First-principles data

InGaZnO4 [P2/m], interstitial O, Ga and Zn ordered in rows, charge +1, spin 1/2, about Cs symmetry, nucleus: In with 6 O at 2.12 to 2.31 Å, 2.31 Å from the atom with the most spin by PBEsol on HSE06 geometries (remark: the state is in doubt; the isotropic part lacks core polarization) → isotropic ¹¹⁵In hyperfine coupling a -20.9 MHz, axial ¹¹⁵In hyperfine coupling b (A∥ = a + 2b) -0.58 MHz
bixbyite In2O3 [Ia-3], Mg on In's site, charge 0, spin 1/2, on the In site with 6 O at a mean 2.19 Å, about C2 symmetry, nucleus: In with 6 O at 2.17 to 2.23 Å, 4.74 Å from the atom with the most spin, mean of 2 alike by DD-PBE0 on HSE06 geometries (remark: a lower, rearranged state exists; the isotropic part lacks core polarization) → isotropic ¹¹⁵In hyperfine coupling a -9.45 MHz, axial ¹¹⁵In hyperfine coupling b (A∥ = a + 2b) 0.27 MHz